Computed values

[DFT (r2SCAN)] FeZn35O36 (P3m1), (10-10)-oriented surface: surface formation energy = 1.07 J m-2
[DFT (PBEsol)] SnGaSr (P6_3/mmc): calculated bandgap = 0.00 eV
[DFT (r2SCAN)] antiperovskite PbSr3O, (210)-oriented surface: work function = 2.67 eV
[DFT (r2SCAN)] BiYLa (I4/mmm): modulus of elasticity in shear = 25 GPa, Young's modulus = 64 GPa
[DFT (r2SCAN)] Ni3Th3As4 (I-43d), (321)-oriented surface, spin polarisation off: surface formation energy = 1.49 J m-2
[DFT (r2SCAN)] Cu2CaO3 (Pmmn): magnetic moment per atom = 0.00 μB per atom
[a hydrogen-like model (on r²SCAN's band mass)] CuBe2GaTe4 (I-4), Zn on Ga's site (remark: a hydrogen-like estimate): depth of the impurity acceptor level above the top of the valence band = 0.08 eV, trap depth of the deepest defect level, relative to the nearest band edge = 0.08 eV
[G0W0@r²SCAN (with r²SCAN's spin-orbit coupling added)] Al5As3Se3 (Pmm2): minimum vertical band gap from one-shot GW with spin-orbit coupling = 2.65 eV, calculated offset of the smallest direct gap above the band gap in G0W0 with SOC = 0.00 eV
[DFT (r2SCAN)] MoBiO4 (Pnna) (remark: the magnetic order is undecided): largest atomic magnetic moment = 0.48 Bohr magnetons, volume magnetization μ_0M = 0.13 T, abs((N_↑ − N_↓)/(N_↑ + N_↓)) at E_F = 79 %, lowest energy among non-FM spin configurations, referenced to FM = 3 meV per magnetic atom
[r²SCAN+rVV10] VFeTe3 (P2_1/m): bulk elastic modulus = 27 GPa
[r²SCAN+rVV10] InDy3Se2 (P-3m1): density ρ = 8.40 g/cm3, decomposition energy ΔE_d (compound minus competing phases) = 29 meV per atom, DOS(E_F) = 0.46 per eV per atom
[an optimally tuned hybrid (PBE-based)] calciotantite (Ta4CaO11): tuned percentage of short-range HF exchange = 25.9 %, spread of the WF selected for tuning = 1.11 Å²
[DFT (r2SCAN)] Pd3NaS4 (Pm-3n), (211)-oriented surface: surface formation energy = 0.59 J m-2
[DFT (r2SCAN)] Nb2ZrZnO8 (P2/c): magnetic moment per atom = 0.00 μB per atom
[r²SCAN+rVV10] barium digermanate (Cmce), (001)-oriented surface: electron affinity E_ea calculated with a semilocal XC functional = 2.24 eV, IE (semilocal DFT) = 5.05 eV
[DFT (r2SCAN)] ordered In0.5GaAl0.5O3 (Pna2_1): formation energy = -2.29 eV/atom